Simulation summary

At the binary-encounter-Bethe (BEB) theory on Hartree-Fock orbitals with an ωB97M-V threshold level, gaseous TiCl2(OMe)2 (name: dichlorodimethoxotitanium) (remark: not checked against measurements; Hartree-Fock's electronic state may differ from DFT's) shows a total electron-impact ionization cross section at the peak of 17.0 Å² and an electron energy E_max at peak ionization cross section of 81 eV.